reaction Ni(CH2CHCH2)(Cp)* → Ni(cyclo[CCHCHCHCH])(CH2CHCH2)* + H* on Ni-terminated δ-Ni2Si(100) (axes b < a < c) precovered with 7.6 H per nm², surface cell area 1.05 nm²
functional: RPBE//rev-vdW-DF2
remark: the layer rearranges into a higher form than its reference, and a lower one may exist; DFT didn't follow the whole path
energy of the transition state relative to the gas-phase reactant: 1.56 eV

amorphous In-Ga-Zn oxide (In:Ga:Zn = 3:2:1), Ga atom (bonded to 4 O at 1.83 to 1.88 Å), defect-free, quenched sample 5
functional: HSE06 on r2SCAN geometries
remark: such values missed their lab check; a learned potential made the glass
quadrupole coupling C_Q of ⁷¹Ga: 13.0 MHz